First-principles data

[revPBE] Sc2O2Se in I4/mmm, neutral Sc vacancy, 45-atom cell, from the pure elements (remark: doubtful: it includes the strain energy of another functional's geometry): formation enthalpy = 7.99 eV